Compound	Symmetry	Case	Theory	Remark	Result
magnesium silicide (Mg₂Si)	Fm3̄m	(311) surface, 11.4 Å thick layer	rSCAN	-	electron affinity χ 3.62 eV
Pd₉ZrY₂	P4/mmm	neutral hydrogen at an interstitial site, 24-atom supercell	r2SCAN	-	maximum displacement of a host atom from its unrelaxed position 0.042 angstrom
ZnCdSi₂P₄	I4̄	-	GAM	-	calculated maximum gap around the Fermi energy 1.909 eV; calculated energy separation between the highest filled and lowest empty states 1.909 eV
Au₄BaAs₂	C2/m	-	OFR2	doubtful: it includes the strain energy of another functional's geometry	formation enthalpy -0.34 eV atom⁻¹
Sr₂Ba₄N₃H₃	C2/m	-	PBEsol	-	hole effective mass m_h* harmonically averaged over directions 1.029 m0; shear modulus (VRH average) 22.16 GPa; isotropic Young's modulus in the Voigt–Reuss–Hill (VRH) scheme 55.34 GPa; highest phonon frequency at q = 0 for the cell used in the calculation 743.8 cm-1; mixing energy relative to Ba₂NH and Sr₂NH in the P3̄m1 structure 2.714 meV per atom; polycrystalline Poisson's ratio ν (Hill average) 0.249
Si₃Ge₂C₃	C2	-	PET-OMAD-S+D3(BJ) (machine-learned potential)	-	shear modulus (VRH average) 112.7 GPa; isotropic Young's modulus in the Voigt–Reuss–Hill (VRH) scheme 273.2 GPa; mixing energy relative to Si₅C₃ and Ge₅C₃ in the I4̄2m structure 37.34 meV per atom; polycrystalline Poisson's ratio ν (Hill average) 0.212; empirical Vickers hardness estimate 17.01 GPa; longitudinal wave speed c_L in a polycrystal 8.497 km/s
YMg₂	I4₁/amd	(001) surface, 20.6 Å thick layer	r2SCAN	-	surface energy per unit area 0.91 J m-2
AlPt₃Mg₂	Cmmm	(010) surface, 12.3 Å thick layer	PBEsol	-	work function φ 4.58 eV
Ca2IrO4	Cmmm	neutral Ir-on-Ca antisite, 28-atom cell, from the pure elements	LDA	doubtful: it includes the strain energy of another functional's geometry	formation energy E_f 6.86 eV
GaZnHf₄	P4/mcc	(101) surface, 6.1 Å thick layer	PBEsol	-	work function φ 3.87 eV
InNi₂Y	P6₃/mmc	(101̄0) surface, 11.3 Å thick layer	HSE06	-	average DOS within approximately ±0.2 eV of the Fermi level 0.561 states/eV per atom
Rh₂CoFe₅	I4/mmm	-	WC	-	average DOS within approximately ±0.4 eV of the Fermi level 0.819 states/eV per atom; spin polarization ratio near the Fermi energy -46.95 %; largest single-site spin moment (m_max) 2.904 Bohr magnetons
Bi₂Sb₂SeTe₅	Cm	-	rev-vdW-DF2	-	cell parameter a 7.499 angstrom; b lattice parameter 4.334 angstrom; unit-cell parameter c 20.30 angstrom
Nb₃CaO₆	Immm	selenium atom occupying an oxygen lattice site (site 3 of 3), 1 in every 24 substituted	WC	-	average DOS within approximately ±0.4 eV of the Fermi level 0.344 states/eV per atom
Nb₂Cs₅S₄Cl₉	Immm	molybdenum atom occupying a niobium lattice site, 1 in every 4 substituted	MN15	-	calculated maximum gap around the Fermi energy 3.240 eV; calculated energy separation between the highest filled and lowest empty states 3.240 eV; net spin magnetic moment per cell 1 Bohr magnetons; largest single-site spin moment (m_max) 0.984 Bohr magnetons
Y6Sb5Se	C2/m	-	PBEsol	-	bulk modulus B_0 68 GPa
tantalum phosphide (TaP)	I4₁md	tellurium atom occupying a phosphorus lattice site, 1 in every 18 substituted	MS1	-	calculated energy separation between the highest filled and lowest empty states 0.000 eV
Ba2SrCaO4	P4/mmm	-	rSCAN	doubtful: the cell and its end members may not have kept one structure	mixing energy relative to Sr₃CaO₄ and Ba₃CaO₄ in the Pm3̄m structure 32.19 meV per atom
IrGe₂	C2/m	neutral antisite iridium on the germanium sublattice (5-fold site), 36-atom supercell	HSE12s	-	average DOS within approximately ±0.4 eV of the Fermi level 0.331 states/eV per atom
ZrPtNi3Pd	R3m	-	LDA	-	formation enthalpy -0.51 eV atom⁻¹
Ba5SrTi4O14	Amm2	-	PBEsol	-	mixing energy relative to Sr₃Ti₂O₇ and Ba₃Ti₂O₇ in the I4/mmm structure 5.291 meV per atom
Al₂Ga₂Mn₃	C2/m	(100) surface, 4.0 Å thick layer	N12	-	work function φ 4.10 eV
MgNiSi	Pnma	(010) surface, 5.9 Å film	MACE-MPA-0 (machine-learned potential)	-	surface energy per unit area 1.27 J m-2
Mg5Rh6Bi	C2/m	neutral Mg-on-Rh antisite (8-fold site), 36-atom cell, from the pure elements	OFR2	doubtful: it includes the strain energy of another functional's geometry	formation energy E_f 0.37 eV